Computed values

Compound & System & Functional & Remark & Quadrupole coupling C_Q of ⁶⁷Zn [MHz] \\
\hline
amorphous InGaZnO4 & Zn atom (bonded to 4 O; 3.67 Å from the defect) at an O vacancy holding one H (charge +1; as H on metal; the missing O was bonded to 2 In and 2 Zn; nearest metals Zn at 1.9 Å, In at 2.0 Å, In at 2.4 Å, Zn at 2.5 Å and Zn at 3.8 Å) & HSE06 on r²SCAN geometries & such values missed their lab check; a learned potential made the glass & 30.7 \\